Calculated properties

According to PBEsol+DMFT, a 2D sheet of NiTa<sub>2</sub>S<sub>6</sub> (C2/m, No. 12) (1-layer-thick film) has a largest persistent d-electron local moment in the paramagnet of 0.037 Bohr magnetons, a maximum equal-time d-shell moment of 0.983 Bohr magnetons and a mass enhancement factor of 1.025.
According to DFT-PBEsol, a (11-20) slab of Fe<sub>5</sub>Co (P-3m1, No. 164) (5.9 Å thick layer) has a vacuum work function of 5.0 eV.